{"compound": "gaseous Hf(NH2)3⁺", "system": "singlet, cation of: triamidohafnium", "method": "ωB97X-D3(BJ)", "central atom–ligand distance d(Hf–N) [Å]": 1.987, "N–Hf–N interatomic angle [°]": 116}
{"compound": "amorphous mixed oxide of indium, gallium and zinc in the atomic proportions 10:1:1", "system": "O atom (bonded to 2 In and 1 Zn; 2.76 Å from the defect) at an O vacancy (charge 0; the missing O was bonded to 2 In and 1 Zn; nearest metals In at 1.7 Å, In at 1.9 Å, Zn at 2.1 Å, In at 3.4 Å and In at 3.5 Å)", "method": "r2SCAN meta-GGA", "remark": "such values missed their lab check; a learned potential made the glass; it may ionize in a larger cell", "¹⁷O quadrupole coupling C_Q (eQV_zz/h) [MHz]": 4.68, "ηQ": 0.78}